Simulation summary

formula & system & theory & remark & thermochemical threshold at 0 K [eV] \\
\hline
gas-phase dissociative ionization e⁻ + MgCl(NEtMe) → MgCl⁺ + NEtMe + 2 e⁻ & - & ωB97M-V//ωB97X-D3(BJ) & not checked against measurements & 10.59 \\
gas-phase ion-pair formation e⁻ + Pt(CO)2(py) → Pt(CO)(py)⁻ + CO⁺ + e⁻ & py: pyridine & r2SCAN-D4//ωB97X-D3(BJ) & not checked against measurements & 13.77 \\
gas-phase dissociative ionization e⁻ + Hf(NMe2)3(NSi2H6) → Hf(NMe2)2(NSi2H6)⁺ (rearranged) + NMe2 + 2 e⁻ & - & PBE0-D3(BJ)//ωB97X-D3(BJ) & not checked against measurements & 8.98 \\
gas-phase ion-pair formation e⁻ + Cr(CO)4(CNMe) → Cr(CO)4⁺ + CNMe⁻ (as loosely held pieces) + e⁻ & CNMe: methyl isocyanide & PBE0-D3(BJ)//ωB97X-D3(BJ) & not checked against measurements; a ground state's spin is unsure & 9.17 \\
gas-phase ion-pair formation e⁻ + Pt(CO)2(PMe3) → Pt(CO)2⁻ + PMe3⁺ + e⁻ & - & B2GP-PLYP-D3(BJ)//ωB97X-D3(BJ) & not checked against measurements & 8.36 \\
the gas-phase dissociative electron attachment e⁻ + Zr(NHtBu)(OMe)3 → Zr(NHtBu)(OMe)2⁻ + OCH3 & - & ωB97M-V//ωB97X-D3(BJ) & not checked against measurements & 4.63 \\
the gas-phase dissociative ionization e⁻ + LaH(iPr)2 → La(iPr)2⁺ + H + 2 e⁻ & - & B2GP-PLYP-D3(BJ)//ωB97X-D3(BJ) & not checked against measurements & 7.23 \\
gas-phase dissociative ionization e⁻ + Se(NH2)(OtBu) → Se(OtBu)⁺ + NH2 + 2 e⁻ & - & CCSD(T)//ωB97X-D3(BJ) & not checked against measurements & 10.81 \\